DFT results

compound & symmetry & case & method & remark & highest Γ-point phonon frequency [cm-1] \\
\hline
Ta5Ru & Cmmm & +3% uniaxial strain along [100] & r²SCAN & without LO-TO splitting & 198 \\
WMo$_{3}$S$_{8}$ & P-6m2, no. 187 & +2.25% shear deformation between [1-100] and [0001] & rVV10 & without LO-TO splitting & 446 \\
LiMgN & F-43m, no. 216 & - & PET-OMAD-S (machine-learned potential) & without LO-TO splitting & 493 \\
Rh$_{2}$ZnAl & Fm-3m, no. 225 & uniaxial strain ε = -1% along [001] & MACE-MPA-0 (machine-learned potential) & without LO-TO splitting & 284 \\
Pb$_{5}$SSe$_{2}$Te$_{2}$ & R3m, no. 160 & - & PET-MAD-S 1.6 (machine-learned potential) & without LO-TO splitting & 207 \\
ScSb2Se2S2Br & C2/m & -2% uniaxial strain along [010] & rVV10 & without LO-TO splitting & 281 \\
Ba$_{2}$Zn$_{3}$S$_{5}$ & Cmmm, no. 65 & - & r²SCAN & without LO-TO splitting & 346 \\
BaPtGe$_{3}$ & I4mm, no. 107 & - & HSE & without LO-TO splitting & 204 \\